Simulation summary

compound, symmetry, case, theory, remark, result
"Si(100)-(2×1), with one NH2 and one H on each dimer, and every NH2 on the same side of the row", -, "surface N atom (bonded to 2 H and Si, and to Mo of the adsorbate; 0.1 Å below the adsorbate-free surface's top heavy atom; N-Si 1.80 Å, N-adsorbate Mo 2.35 Å) beside intact adsorbed MoO2Cl2, coverage 0.85 per nm²", r2SCAN+rVV10, "at best metastable, as a reacted form is lower", bonded N–H distance 1.02 Å
gas-phase dissociative electron attachment e⁻ + SiF2(NEt2) → SiF(NEt2) + F⁻, -, -, r2SCAN-D4//ωB97X-D3(BJ), not checked against measurements, thermochemical threshold Eth(0 K) 1.45 eV
Σ43 (761)[-111] symmetric tilt grain boundary in fcc Al, -, -, r²SCAN, not checked against measurements, W_sep referenced to bulk-cut surfaces after relaxation 1.74 J/m2; bulk work of separation W_sep for the same planes as the GB 2.25 J/m2
"thermally activated ALD of Ir on the (111) face of iridium by dosing Ir(MeCp)(1,3-cyclohexadiene), then O2 and finally CH3OH in each cycle", -, "doses: 10 Pa for 2 s then 100 Pa for 10 s then 100 Pa for 10 s, with 5 s purges, chd: 1,3-cyclohexadiene", a mean-field microkinetic model on optB88-vdW//rev-vdW-DF2 (worse than guessing on published processes), "this model missed its lab check; the model has no sink for the precursor's carbon, so any that stays limits growth; no growth of Ir, with solid C favoured; that may be false, as this functional puts deposition too far uphill", net growth per cycle (GPC) of Ir at 100 °C 0.011 atoms/nm²
amorphous In-Ga-Zn oxide (In:Ga:Zn = 2:2:1), -, "O atom (bonded to 3 In and 1 Zn at 2.09 to 2.26 Å), defect-free, quenched sample 4", LAK on r2SCAN geometries, "such values missed their lab check; a learned potential made the glass; the sign means little, as η is near 1", C_Q (e²qQ/h) of ¹⁷O -1.71 MHz
freestanding nanosheet of polar Pmn2_1-phase HfO2 with (110) faces and 5 cation layers, -, "Miller indices referred to a 3.4 × 5.1 × 3.8 Å cell, under +3% biaxial strain, clean surfaces", r2SCAN+rVV10, not checked against measurements; the k-mesh can miss a band edge, "EA (bulk band edge, mean of both faces) 3.17 eV"
layered hexagonal (held flat) Al0.67Sc0.33N with In on 2.08% of the cation sites, -, "stress-free, one quasi-random Al31Sc16InN48 cell", r2SCAN+rVV10, not checked against measurements, lattice constant a 3.439 Å; c-axis lattice parameter 4.293 Å
an isolated pair of neutral Sn and La atoms, -, lowest electronic state found, scalar-relativistic r2SCAN, -, E(HOMO) at a distance of 0.35 Å -3.39 eV; E(HOMO) at a distance of 0.4 Å -2.73 eV; E(HOMO) at a distance of 0.45 Å -3.07 eV; E(HOMO) at a distance of 0.5 Å -5.18 eV; E(HOMO) at a distance of 0.6 Å -4.95 eV; E(HOMO) at a distance of 0.7 Å -4.42 eV
Al(CH3)F2/γ-TiAl(110) (Al-terminated), -, -, optB88-vdW//rev-vdW-DF2, the same calculation in rev-vdW-DF2 missed its lab check on binding energies, harmonic Gibbs free energy of adsorption at 10 Pa and 200 °C -0.60 eV; harmonic Gibbs free energy of adsorption at 10 Pa and 300 °C -0.34 eV; harmonic Gibbs free energy of adsorption at 10 Pa and 400 °C -0.08 eV
loss of NH2⁺ from gaseous VO(NH2)3⁺ to leave neutral VO(NH2)2, -, -, ωB97M-V//ωB97X-D3(BJ), "not checked against measurements; unsure, as CCSD(T) disagrees", energy change on dissociation at 0 K 5.51 eV
SiH2 adsorbed on Si-terminated ZrSi2(021) (axes c < a < b), -, -, r2SCAN+rVV10//rev-vdW-DF2, the same calculation in rev-vdW-DF2 missed its lab check, formation energy referenced to gas-phase SiH4 and H2 -0.95 eV
formation of [MoO2(C6H6O7)(OH)]⁻ and H2O from [MoO3(OH)]⁻ and C6H8O7 in aqueous media, -, "ligand, in any protonation state: citrate", ωB97M-V/SMD//B3LYP-D4 with no outer waters, "not checked against measurements, and ωB97M-V/SMD's mean absolute error on binding constants is 8.1 log units", base-10 logarithm of the equilibrium constant at 25 °C 6.2; standard Gibbs energy of reaction (ΔrG°) at 25 °C -35.5 kJ mol⁻¹
neutral Ca atom interacting with a neutral Pb atom in vacuum, -, "stationary Ca atom bombarded by Pb at the stated lab energy, classical treatment, repulsive wall only, lowest state found", scalar-relativistic r2SCAN, not checked against measurements, Sn at 617 eV 845 eV Å²; Sn at 1851 eV 1530 eV Å²; Sn at 6170 eV 2710 eV Å²; Sn at 18510 eV 4220 eV Å²
a-In–Ga–Zn–O with cation ratio In:Ga:Zn = 4:1:1, -, "In atom (bonded to 5 O at 1.99 to 2.40 Å), no defects, quench #2", LAK on r2SCAN geometries, "such values missed their lab check, which had only other elements; a learned potential made the glass", QCC C_Q for In-115 367 MHz
an isolated pair of neutral Cl and Re atoms, -, "lowest electronic state found, head-on collision, by centre-of-mass energy", scalar-relativistic LDA, "not checked against measurements; lacks spin-orbit coupling, which matters here", closest-approach distance at 1 eV 1.671 Å; closest-approach distance at 3 eV 1.617 Å; closest-approach distance at 10 eV 1.490 Å; closest-approach distance at 30 eV 1.298 Å; closest-approach distance at 100 eV 1.052 Å
Cu2O(100) with 5.6 bridging OH per 100 Å² (model for the native oxide on copper), -, "bis(ethylcyclopentadienyl)ruthenium adsorbed on a full inhibitor layer of acetylacetone (enol) (bound by Hacac + OH* → C5H7O2* + H2O; 2.8 per nm²), less one molecule per cell,, slab cell with a surface area of 1.43 nm²", transition-state theory on rev-vdW-DF2//r2SCAN+rVV10, not checked against measurements; with estimated vibrations, Arrhenius activation energy of molecular desorption at 250 °C 0.65 eV; log10 k_des (k_des in s⁻¹) for desorption of the intact molecule at 150 °C 10.4; log10 k_des (k_des in s⁻¹) for desorption of the intact molecule at 250 °C 11.9; log10 k_des (k_des in s⁻¹) for desorption of the intact molecule at 350 °C 12.9
cubic perovskite BaNbO3, No. 221, cell and coordinates from the r²SCAN meta-GGA, r2SCAN + Boltzmann transport with a constant mean free path, this method missed its lab check, "ordinary RH (295 K, B → 0) -3.23 ×10⁻¹⁰ m³/C"
amorphous Al2O3 film surface with an areal OH density of 7.2/nm², -, "reaction SiMe2(nOct)(NMe2) → SiMe2(nOct)* + NMe2* (SiMe2(nOct)(NMe2) = (dimethylamino)dimethyl(octyl)silane), supercell area 2.22 nm², p_gas = 10 Pa", transition-state theory on optB88-vdW//r2SCAN+rVV10, r2SCAN+rVV10 missed its lab check on sticking probabilities; a lower path may exist; crowded by its periodic images; one patch of a glass that a learned potential made; the slab has a lower form; with estimated vibrations, "log k (base 10, k in s⁻¹) for the surface reaction from the adsorbed state at 250 °C -6.5"
wet-etch step in which aqueous OH⁻ breaks the Ge-Sn bond of the GeSn cluster model GeH2(OH)-SnH3, -, "3 additional explicit water molecules, 1 M etchant, direct pathway without adduct formation", PBE0-D3(BJ)/SMD//B3LYP-D4, this method missed its lab check, "ΔG(separated reactants → reactant complex) at 25 °C 11.8 kJ mol⁻¹; G_rel(TS1) for Ge-O formation, Ge-Sn scission and H transfer (T = 25 °C, separated reactants = 0) 76.8 kJ mol⁻¹; Gibbs energy with respect to the infinitely separated reactants of the intermediate with the bond cleaved and a new group attached to the centre at 25 °C 23.2 kJ mol⁻¹; G(TS2) − G(separated reactants) for H transfer at 25 °C 73.3 kJ mol⁻¹; Gibbs free energy of the product complex relative to the separated reactants at 25 °C 27.9 kJ mol⁻¹"
polar orthorhombic (Pca21) ZrO2 with Gd on 6.25% of the cation sites and compensating vacancies on 1.56% of the O sites, -, "(111) film at -2% biaxial strain, one quasi-random Zr30Gd2O63 cell, single domain, axis 1 the long one and 3 along the polarization as counted from fluorite", GGA-PBEsol, not checked against measurements; the polar phase is strongly distorted, e33 0.17 C m⁻²; e31 1.01 C m⁻²; e32 -0.58 C m⁻²; e15 0.29 C m⁻²; e24 1.18 C m⁻²
amorphous In-Ga mixed oxide with a molar In-to-Ga ratio of 3:1, -, "O atom (bonded to 4 In; to 3 In without the defect; 3.96 Å from the defect) at an O vacancy (charge 0; the missing O was bonded to 4 In; nearest metals In at 1.9 Å, In at 2.1 Å, In at 2.3 Å, In at 3.0 Å and Ga at 3.2 Å)", LAK on r2SCAN geometries, such values missed their lab check; a learned potential made the glass; it may ionize in a larger cell, C_Q (e²qQ/h) of ¹⁷O 3.11 MHz
neutral H atom interacting with a neutral Zn atom in vacuum, -, "lowest electronic state found, head-on collision, vs. center-of-mass energy", scalar-relativistic MP2, not checked against measurements, closest-approach distance at 1 eV 1.153 Å; closest-approach distance at 3 eV 1.036 Å; closest-approach distance at 10 eV 0.846 Å; closest-approach distance at 30 eV 0.637 Å; closest-approach distance at 100 eV 0.4286 Å; closest-approach distance at 300 eV 0.2843 Å
MeSO3H adsorbed on bare Co(0001), -, associative (non-dissociative) adsorption at 1.19 nm⁻², rev-vdW-DF2, "at best metastable, as a reacted form is lower in r2SCAN+rVV10", d_min(O_ads-Co_surf) 2.11 Å
reaction Ti(N(CH3)2)2Cl2* → Ti(N(CH3)2)Cl2* + N(CH3)2* on Si-terminated C54-TiSi2(111) precovered with 17.6 Si per nm², -, lateral cell area: 1.36 nm², r2SCAN+rVV10//rev-vdW-DF2, this method puts whole depositions too far uphill; the surface itself rearranges; the layer rearranges into a lower form than its reference; the layer has a lower arrangement that the search missed; the search may have missed a lower arrangement of the layer, "energy change of the surface reaction, each species adsorbed on its own -1.66 eV"